Calculated properties

1. SnGeSi4 [Imm2]: SevenNet-l3i5 (machine-learned potential) polycrystalline shear modulus in the Voigt-Reuss-Hill approximation 34.44 GPa, polycrystalline Young's modulus (Hill) 87.92 GPa